## gas-phase reaction MoEt6 + NH3 → MoEt5(NH2) + C2H6
transition-state theory on CCSD(T)//PBE0-D3(BJ) results
remark: not checked against measurements; the barrier from the reactants' complex may be much higher
decadic logarithm of the rate per molecule (s⁻¹) at T = 200 °C with 100 Pa of the co-reactant: -8.8
decadic logarithm of the rate per molecule (s⁻¹) at T = 300 °C with 100 Pa of the co-reactant: -6.8
decadic logarithm of the rate per molecule (s⁻¹) at T = 400 °C with 100 Pa of the co-reactant: -5.4

## gas-phase reaction Te(NEtMe)2 + H2O → Te(NEtMe)(OH) + HNEtMe
transition-state theory on ωB97M(2)//PBE0-D3(BJ) results
remark: not checked against measurements; the barrier from the reactants' complex may be much higher
decadic logarithm of the rate per molecule (s⁻¹) at T = 200 °C with 100 Pa of the co-reactant: -1.8
decadic logarithm of the rate per molecule (s⁻¹) at T = 300 °C with 100 Pa of the co-reactant: -1.1
decadic logarithm of the rate per molecule (s⁻¹) at T = 400 °C with 100 Pa of the co-reactant: -0.6

## gas-phase reaction ZrCp2Cl2 + HF → ZrCp2FCl + HCl
transition-state theory on PBE0-D3(BJ) results
remark: not checked against measurements; the barrier from the reactants' complex may be much higher
decadic logarithm of the rate per molecule (s⁻¹) at T = 200 °C with 100 Pa of the co-reactant: 0.7
decadic logarithm of the rate per molecule (s⁻¹) at T = 300 °C with 100 Pa of the co-reactant: 1.0
decadic logarithm of the rate per molecule (s⁻¹) at T = 400 °C with 100 Pa of the co-reactant: 1.2

## gas-phase reaction SbMe3 + H2O → SbMe2(OH) + CH4
transition-state theory on r²SCAN-D4//PBE0-D3(BJ) results
remark: not checked against measurements; the barrier from the reactants' complex may be much higher
decadic logarithm of the rate per molecule (s⁻¹) at T = 200 °C with 100 Pa of the co-reactant: -14.6
decadic logarithm of the rate per molecule (s⁻¹) at T = 300 °C with 100 Pa of the co-reactant: -11.5
decadic logarithm of the rate per molecule (s⁻¹) at T = 400 °C with 100 Pa of the co-reactant: -9.4